Within DFT (r2SCAN), NbNi6Ga (space group P-6m2) is found to have a Re(ε) at 633 nm of -3.0 and an ε″(633 nm) of 36.